Within DFT (PBEsol), the (100) surface of PdNi4Cu4 in I4/mmm (7.6 Å film) is found to have an electron work function of 4.63 eV.